marcasite-type OsP2 in Pnnm was studied in hybrid DFT (HSE06), where its theoretical least direct gap equals 1.81 eV.
KAgTe in P63/mmc was studied in HSEsol, where its theoretical least direct gap equals 1.29 eV, its density equals 4.90 g/cm³ and its energy above competing phases equals -52 meV/atom.
Within HSEsol, Br6 Cs2 La1 Na1 in I4/m, tetragonal is found to have a theoretical least direct gap of 5.66 eV and a density of 4.01 g/cm³. As measured, Br6 Cs2 La1 Na1 (elpasolite) has a density of 3.9 g/cm³ (approximate value, Ce-doped).
Tl3VO4 in Imm2 was studied in hybrid DFT (HSE06), where its theoretical least direct gap equals 3.58 eV.
Within hybrid DFT (HSE06), Be2 Br2 H3 N1 in C2, monoclinic is found to have a theoretical least direct gap of 6.60 eV.
B3PO3 in R3 was studied in hybrid DFT (HSE06), where its theoretical least direct gap equals 4.05 eV.
Ce1 O4 Ta1 in P2/c, monoclinic was studied in DFT (PBE), where its theoretical least direct gap equals 0.16 eV.
Within hybrid DFT (HSE06), La2PtH3O2 in C2/m is found to have a theoretical least direct gap of 0.78 eV.
Within hybrid DFT (HSE06), Ba1 Hg1 O2 in R-3m, rhombohedral is found to have a theoretical least direct gap of 4.01 eV.
Li4 Pb1 S3 in R-3m, rhombohedral was studied in hybrid DFT (HSE06), where its theoretical least direct gap equals 2.99 eV.
Al1 H4 K1 in I4_1/amd, tetragonal was studied in hybrid DFT (HSE06), where its theoretical least direct gap equals 5.55 eV and its density equals 1.25 g/cm³. As measured, Al1 H4 K1 (Pnma) has a density of 1.24 g/cm³.
Within hybrid DFT (HSE06), half-Heusler LiGaSn is found to have a theoretical least direct gap of 0.43 eV.